First-principles data

Calculations on BaCa2(CO3)2F2 [Cmcm] with r²SCAN + SOC yield an electronic band gap at the r2SCAN+SOC level of 5.43 eV.

With r²SCAN+rVV10, we obtain for Ba2TiSe4 [Pnma] a volume per atom of 30.5 Å3/atom.

Calculations on Sr3ZnGe3 [C2/m] with r2SCAN meta-GGA yield a Sr 4d partial density of states at the Fermi level per eV per Sr atom of 0.16, a Zn 3d partial density of states at the Fermi level per eV per Zn atom of 0.003, a Ge 4s partial density of states at the Fermi level per eV per Ge atom of 0.019 and a Ge 4p partial density of states at the Fermi level per eV per Ge atom of 0.099.

With r²SCAN+rVV10, we obtain for monoclinic C12H22N2O3S [Pc, monoclinic] an n-type DOS effective mass of 26 m0, an effective density of states in the conduction band at 300 K of 3.4e+21 cm⁻³, a ΔE to next CB of 0.00 eV, a hole mass of 22 m0, a hole DOS effective mass of 12 m0 and an effective density of states for holes at T = 300 K of 1e+21 cm⁻³.

Calculations on monoclinic Li4PbMnO6 [C2, monoclinic] with r²SCAN+U yield an E_form of -1.90 eV/atom.

Calculations on monoclinic K3Ac2PuSe6 [C2/m, monoclinic] with r²SCAN+rVV10 yield an effective mass of electrons of 24.00 m0.

With r2SCAN meta-GGA, we obtain for orthorhombic La2CuAg [Pmn21, orthorhombic] an ε2^inter(3 eV) of 6.5 and an ε2^inter(5 eV) of 4.2.

With r²SCAN+rVV10, we obtain for monoclinic C8H8Br4 [P21/c, monoclinic] a Pugh ratio (K/G) of 1.60, a speed of longitudinal sound waves of 2.91 km s⁻¹, a transverse sound velocity of 1.70 km s⁻¹, a vm of 1.89 km s⁻¹, a Debye temperature (ΘD) of 239 K and an amorphous limit of the lattice thermal conductivity of 0.64 W/m-K.